DFT results

vdW-DF-cx run on PbO2 in Pnma finished: density of electronic states g(E) within roughly 0.4 eV on either side of the Fermi level = 0.546 states/eV per atom
r2SCAN+D3(BJ) run on CuAg7S4 in Cm finished: density of electronic states g(E) within roughly 0.4 eV on either side of the Fermi level = 0.057 states/eV per atom, highest Γ-point phonon frequency of the simulation cell = 294.5 cm^-1
r2SCAN run on CrMo₂Ir₆Zn₃ in Cmmm finished: density of electronic states g(E) within roughly 0.4 eV on either side of the Fermi level = 0.535 states/eV per atom
rMS-RPBEl run on Ba₂Ni₃ in P3̄m1 finished: density of electronic states g(E) within roughly 0.4 eV on either side of the Fermi level = 0.981 states/eV per atom